Simulation summary

We ran HSEsol on CaLu2Se4 in C2/m and found that its calculated band gap is 2.36 eV. We ran DFT (PBE) on CeTa2Si2N in P4/mmm and found that its shear modulus is 92 GPa and its Young's modulus is 233 GPa. We ran DFT (r2SCAN) on TiPt4InSi in P4/mmm and found that its shear modulus is 74 GPa and its Young's modulus is 199 GPa. We ran DFT (r2SCAN) on FrMo3O8 in P-3m1 and found that its net magnetic moment is 0.00 μB/atom.